DFT results

Within r²SCAN, the carbon-arsenic pair (C_O–As_Si) in α-quartz SiO2 (total spin moment of 1 μB in the +2 charge state and 0 μB in the +1 charge state) (remark: it has rearranged away from the named sites; the same atoms are lower as another defect; such energies were too low in their lab check) is found to have a vertical PL energy, conduction band electron captured by the defect at q = +2 of 4.96 eV and a vertical hole photoionization energy of the defect in charge state +2 of 1.65 eV.

Within HISS, Pb on Ga's site in β-Ga2O3 in C2/m (on the Ga site with 6 O neighbours at a mean 2.00 Å, net spin 0 μB at charge +1 and 1 μB at charge 0) (remark: one charge is never the lowest (negative U); the host also self-traps holes; such values missed their lab check) is found to have a vertical optical emission energy, defect to valence band, charge 0 before capture of 2.75 eV.

Within HISS, the vacancy-lanthanum pair (V_O–La_Al) in alpha-Al2O3 in R-3c (N↑ − N↓ equivalent to 0 μB at q = +2 and 1 μB at q = +1, higher-lying local minimum at q = +2) (remark: such values missed their lab check) is found to have a vertical PL energy, conduction band electron captured by the defect at q = +2 of 3.40 eV, an optical ionization energy (vertical) for electron detrapping from charge +1 of 6.44 eV, a vertical optical emission energy, defect to valence band, charge +1 before capture of 3.00 eV and a vertical hole photoionization energy of the defect in charge state +2 of 6.05 eV.

Pb on Zr's site in monoclinic ZrO2 in P21/c (net spin 1 μB at charge +1 and 0 μB at charge 0) was studied in DD-r2SCAN (remark: such values missed their lab check), where its vertical PL energy, conduction band electron captured by the defect at q = +1 equals 3.87 eV.

The carbon-germanium pair (C_i–Ge_Si) in diamond cubic Si (total spin moment of 1 μB in the +1 charge state and 0 μB in the 0 charge state) was studied in DD-r2SCAN (remark: such values missed their lab check), where its vertical PL energy, conduction band electron captured by the defect at q = +1 equals 0.72 eV, its optical ionization energy (vertical) for electron detrapping from charge 0 equals 0.92 eV, its vertical optical emission energy, defect to valence band, charge 0 before capture equals 0.23 eV and its vertical hole photoionization energy of the defect in charge state +1 equals 0.43 eV.

Within DD-r2SCAN, the hydrogen-tungsten pair (H_i–W_Hf) in ordered Hf0.5Zr0.5O2 in Pc (total spin moment of 0 μB in the +3 charge state and 1 μB in the +2 charge state) (remark: the pair isn't bound at some charges; such values missed their lab check) is found to have a vertical PL energy, conduction band electron captured by the defect at q = +3 of 2.12 eV and an optical ionization energy (vertical) for electron detrapping from charge +2 of 4.17 eV.

Within HISS, the hydrogen-sulfur pair (H_i–S_C) in diamond (C) (total spin moment of 0 μB in the +1 charge state and 1 μB in the 0 charge state) (remark: such values missed their lab check) is found to have a vertical PL energy, conduction band electron captured by the defect at q = +1 of 1.01 eV, an optical ionization energy (vertical) for electron detrapping from charge 0 of 2.09 eV, a vertical optical emission energy, defect to valence band, charge 0 before capture of 3.93 eV and a vertical hole photoionization energy of the defect in charge state +1 of 5.01 eV.